At the r2SCAN level, a Zn atom (bonded to 5 O; to 6 O without the defect; 2.57 Å from the defect) at an O vacancy holding two H (charge +2; as one H on metal and a hydroxyl; the missing O was bonded to 1 In, 1 Ga and 1 Zn; nearest metals Ga at 1.8 Å, In at 2.4 Å, Zn at 2.5 Å, Zn at 3.0 Å and Ga at 3.6 Å) in glassy InGaZnO4 (remark: such values missed their lab check; a learned potential made the glass) shows a ⁶⁷Zn quadrupolar coupling constant C_Q of -23.6 MHz and an EFG tensor asymmetry of 0.43.
According to LAK on r2SCAN geometries, F-43m InP with [Bi_P] = 1.2×10²¹ cm⁻³ (6.25% of P sites) (non-SOC calculation, ordered array of charge-neutral dopants, undoped r2SCAN+rVV10 cell parameters) (remark: not checked against measurements) has a number of free carriers per dopant atom in the host bands of 0.00.
At the r2SCAN+rVV10 level, a substrate-free HfO2 film 5 cation layers thick, cut parallel to the (-111) plane of the monoclinic P21/c crystal (p(2×1) cell, clean slab) (remark: this method missed its lab check) shows a bulk-referenced out-of-plane strain between cation planes 1 and 2 (labeled from the surface, two-face average) of 0.5 % and a bulk-referenced out-of-plane strain between cation planes 2 and 3 (labeled from the surface, two-face average) of 0.2 %.
At the harmonic transition-state theory on RPBE//rev-vdW-DF2 level, the reaction TaCp(CO)* → Ta(Cp)* + CO* on Si-terminated TaSi2(10-12) shows a 300 °C reverse rate constant per site at unit coverages, log10(k/s⁻¹) of 4.7.
At the ωB97M-V//ωB97X-D3(BJ) level, gaseous Ta(SH)2 (name: bis(sulfanyl)tantalum) (remark: a ground state's spin is unsure) shows a Ta 6s character of the excess-electron orbital in the relaxed anion of 50 %, a Ta 5d character of the excess-electron orbital in the relaxed anion of 39 %, a H 1s character of the excess-electron orbital in the relaxed anion of 4 %, an excess-electron MO fraction outside the free atoms' occupied AO shells (optimized anion) of 4 % and a root-mean-square radius of the excess electron's orbital at the optimized anion geometry of 2.1 Å.
According to CCSD(T)//PBE0-D3(BJ), the gas-phase reaction TiF4 + H2 → TiHF3 + HF (remark: not checked against measurements; the saddle lies below the separated products) has a ΔH^‡ at 298 K for one step, referenced to isolated reactants of 181.6 kJ/mol.
According to r2SCAN+rVV10, N on S's site beside N on S's site in the same plane in free-standing monolayer 2H-MoS2 (remark: a lower bound, as the guest's own compounds aren't counted; not checked against measurements) has an E_form of the neutral defect, Mo-rich, N reference: N2 gas of 0.81 eV and an E_form of the neutral defect, S-rich, N reference: N2 gas of 3.58 eV.
According to rev-vdW-DF2//r2SCAN+rVV10, the etch step (*Ge)2(*GeF)SiF + HF(g) → (*Ge)2SiF2 + *GeHF (HF breaking the Si-Ge dimer bond; Ge in place of three of the site's Si neighbours) on Si(100)-(2×1) slab fully F-capped at the dimers, one F per dimer atom (cell area 1.18 nm²) (remark: r2SCAN+rVV10 missed its lab check on barriers) has an activation energy from the adsorbed state of 1.26 eV, a transition-state energy relative to the separated reactants of 0.88 eV and a reverse activation barrier, Ea,rev of 2.32 eV.